Computed values

r²SCAN predicts that tetragonal Fe-Sn compound Fe₈Sn [I4/mmm, tetragonal] has a net spin moment of 2.40 μB/atom.
r²SCAN gives tetragonal V-Ni-Al compound VNi₁₄Al [P4/mmm, tetragonal] a net spin moment of 0.40 μB/atom.
r²SCAN gives monoclinic calcium chromium selenide CaCr₂Se₄ [P2/m, monoclinic] a net spin moment of 0.86 μB/atom.
r²SCAN predicts that orthorhombic Nb-Co-Rh-Pt compound NbCoRhPt [Pmmm, orthorhombic] has a net spin moment of 0.00 μB/atom.